{"compound": "Rh4CoFe3As8", "space_group": "Cm, monoclinic", "method": "r2SCAN", "avg. distance from Co to its 10 NNs [Å]": 2.638, "avg. distance from Fe to its 10 NNs [Å]": 2.627}